Computed values

Q: What does r2SCAN give for an O vacancy (charge +1; the missing O was bonded to 1 In, 1 Ga and 2 Zn; nearest metals Zn at 1.7 Å, Zn at 2.0 Å, In at 2.3 Å, Ga at 2.9 Å and Ga at 3.7 Å) in In-Ga-Zn oxide (amorphous, 1:1:2 metal atomic ratio) (remark: not checked against measurements; a learned potential made the glass; this form is never the stable one in HSE06)?
A: The RMS field spread σB of the whole In, Ga and H EPR hyperfine pattern about its center of gravity is 17.0 mT, the root-mean-square width of the entire electron spin resonance spectrum arising from indium, gallium and hydrogen hyperfine interactions (neglecting the nucleus that broadens it most) is 14.0 mT and the effective fraction of the ~160-atom cell over which the spin is delocalised (participation ratio) is 0.060.